{"formula": "ordered Zn0.4Hg0.6Se0.4Te0.6", "sg": "Cm", "xc": "PBEsol", "energy of mixing ΔE_mix (reference states: Zn5Se2Te3 and Hg5Se2Te3, both in space group Imm2) [meV/atom]": 6.655}